First-principles data

Formula, Space group, Functional, Onset of direct absorption at 1 per μm [eV], Calculated onset above band gap [eV], Onset of direct absorption at 10 per μm [eV], Direct absorption at 589 nm [per μm], Efficiency of an ideal solar cell 0.5 μm thick by direct absorption [%]
C2K2NiO6, R-3m, r²SCAN+U shifted to the HSE06 gap, 5.18, 0.57, 6.06, 0.00, 0.0